First-principles data

| Crystal | Symmetry | System | Theory | Result |
|---|---|---|---|---|
| Ta$_{3}$Ti$_{3}$WIr$_{5}$ | No. 35 | P = 2.5 GPa | DFT (r2SCAN) | DOS near E$_{F}$ (about ±0.4 eV) 0.599 states/eV per atom |
| FeIn5 | I4/mcm | - | DFT (r2SCAN) | DOS near E$_{F}$ (about ±0.4 eV) 0.494 states/eV per atom; spin polarization near the Fermi level -37.88 %; G$_{VRH}$ 22.04 GPa; Young's modulus (Voigt–Reuss–Hill average) 57.58 GPa; C$_{11}$ 75.16 GPa; C$_{12}$ 32.70 GPa |
| Ti2CrCN2 | Fmm2 | at 12 GPa | MS-B86bl | DOS near E$_{F}$ (about ±0.4 eV) 0.246 states/eV per atom; highest spin magnetic moment among all atomic sites 2.303 μB |
| Mo4Al2CN | P-31m | on the lattice of Ta4Al2CN | DFT (PBEsol) | DOS near E$_{F}$ (about ±0.4 eV) 0.726 states/eV per atom |
| TaNbCN | No. 8 | - | BLYP | DOS near E$_{F}$ (about ±0.4 eV) 0.316 states/eV per atom |
| HfZrGa2 | C2 | - | DFT (r2SCAN) | DOS near E$_{F}$ (about ±0.4 eV) 0.538 states/eV per atom; energy relative to the I$\bar{4}$m2 ordering 0.154 meV per atom |
| Cu$_{3}$W$_{13}$ | No. 38 | - | HISS | DOS near E$_{F}$ (about ±0.4 eV) 0.446 states/eV per atom |
| Mn$_{4}$Rh$_{4}$Ir$_{3}$PtSi$_{4}$ | No. 215 | - | SCAN+rVV10 | DOS near E$_{F}$ (about ±0.4 eV) 0.382 states/eV per atom; spin polarization near the Fermi level 15.54 %; highest spin magnetic moment among all atomic sites 3.848 μB |
| HoSe | No. 139 | - | PBEsol+SOC | DOS near E$_{F}$ (about ±0.4 eV) 2.386 states/eV per atom; highest spin magnetic moment among all atomic sites 3.264 μB; largest absolute orbital contribution to an atom's magnetic moment 3.928 μB |
| Sc6Cu4AlIn | Cmmm | - | DFT (r2SCAN) | DOS near E$_{F}$ (about ±0.4 eV) 0.687 states/eV per atom; energy relative to the I4/mmm ordering -1.436 meV per atom |
| Y$_{6}$CAs$_{2}$S$_{3}$ | No. 12 | - | SG4 | DOS near E$_{F}$ (about ±0.4 eV) 0.252 states/eV per atom |
| TaW$_{2}$Mo$_{5}$ | No. 139 | - | DFT-LDA | DOS near E$_{F}$ (about ±0.4 eV) 0.502 states/eV per atom |
| Mo3InO9 | P6mm | - | DFT (r2SCAN) | DOS near E$_{F}$ (about ±0.4 eV) 0.203 states/eV per atom; spin polarization near the Fermi level 67.69 %; highest spin magnetic moment among all atomic sites 0.326 μB |
| B$_{5}$Al$_{3}$PSb$_{7}$ | No. 25 | - | WC | DOS near E$_{F}$ (about ±0.4 eV) 0.079 states/eV per atom |
| Cu3ZnAl2 | Imma | -2.4% biaxial strain in the (001) plane | DFT (PBEsol) | DOS near E$_{F}$ (about ±0.4 eV) 0.194 states/eV per atom; energy relative to the unstrained structure 12.93 meV per atom; mean in-plane normal stress in the tension-positive convention -6.749 GPa |
| CuCo2Al3 | I4/mmm | +2.25% shear strain between [100] and [001] | DFT (PBEsol) | DOS near E$_{F}$ (about ±0.4 eV) 0.506 states/eV per atom; energy relative to the unstrained structure 2.521 meV per atom; tangential stress 3.046 GPa |
| Sc6TeSe4 | C2/m | on the lattice of Sc6TeS4 | HISS | DOS near E$_{F}$ (about ±0.4 eV) 0.362 states/eV per atom |
| Sn$_{5}$S$_{6}$Te$_{4}$ | No. 156 | - | TM | DOS near E$_{F}$ (about ±0.4 eV) 0.274 states/eV per atom |
| Ba$_{3}$CaTi$_{4}$O$_{10}$ | No. 139 | - | HISS | DOS near E$_{F}$ (about ±0.4 eV) 0.129 states/eV per atom; highest spin magnetic moment among all atomic sites 0.201 μB |
| Sr$_{2}$CaMgCu$_{4}$Sb$_{4}$ | No. 12 | under biaxial strain of +0.5% in the (001) plane | DFT (r2SCAN) | DOS near E$_{F}$ (about ±0.4 eV) 0.090 states/eV per atom; energy relative to the unstrained structure 0.398 meV per atom; mean in-plane normal stress in the tension-positive convention 0.538 GPa |
| In$_{3}$B$_{3}$N$_{4}$Sb$_{2}$ | No. 38 | - | SG4 | DOS near E$_{F}$ (about ±0.4 eV) 0.171 states/eV per atom |
| HfTiNi$_{2}$Cu$_{2}$In$_{2}$ | No. 82 | - | DFT (PBEsol) | DOS near E$_{F}$ (about ±0.4 eV) 0.569 states/eV per atom |
| AgNi$_{8}$In$_{3}$ | No. 160 | cell parameters taken from AgCu$_{8}$In$_{3}$ | DFT (PBEsol) | DOS near E$_{F}$ (about ±0.4 eV) 1.212 states/eV per atom; spin polarization near the Fermi level -11.95 %; highest spin magnetic moment among all atomic sites 0.168 μB |
| WCo$_{6}$Al$_{5}$ | No. 65 | collinear AFM, moments changing sign from one (001) plane to the next | DFT (PBEsol) | DOS near E$_{F}$ (about ±0.4 eV) 0.753 states/eV per atom; highest spin magnetic moment among all atomic sites 0.384 μB; total energy with respect to the ferromagnetically initialised solution 17.96 meV per Co atom |